optB88-vdW//rev-vdW-DF2 run on reaction IrO(Cp)* → Ir(Cp)* + O* on Ir(111) (remark: this method puts whole depositions too far uphill) finished: reaction energy (each species adsorbed separately) = -0.25 eV
HSE06-D3(BJ)//r2SCAN+rVV10 with a ωB97M-V cluster correction run on (0001)-oriented α-quartz (SiO2) with 9.7 × 10¹⁴ geminal surface hydroxyls per cm², etch step (*O)2SiF2 + Cl2(g) → (*O)SiClF2 + *OCl (Cl2 breaking the Si-O back bond), supercell cross-section 1.44 nm² (remark: not checked against measurements; a ligand bridges two atoms, which the equation doesn't show) finished: reaction energy (from the separated reactants to the product) = 2.23 eV
r2SCAN+rVV10//rev-vdW-DF2 run on reaction CCCHCHCHCC* + O* → CCCHCCHCC* + OH* on the Ru(10-15) surface (remark: not checked against measurements) finished: reaction energy (each species adsorbed separately) = 0.17 eV
r2SCAN+rVV10 run on a-Si3N4 slab terminated by NH2 (4.3 nm⁻²) and NH (4.3 nm⁻²), reaction N-H* + Si(nPr)(OMe)3 → N-Si(nPr)(OMe)2* + MeOH (Si(nPr)(OMe)3 = trimethoxy(propyl)silane), simulation cell cross-section 1.16 nm² (remark: not checked against measurements; its edge-sharing tetrahedra may be unusually reactive; one patch of a glass that a learned potential made; the slab has a lower form) finished: reaction energy (from the separated reactants to the adsorbed products) = -0.67 eV, reaction energy (from the separated reactants to the separated products) = -0.14 eV, desorption energy of the gaseous product = 0.53 eV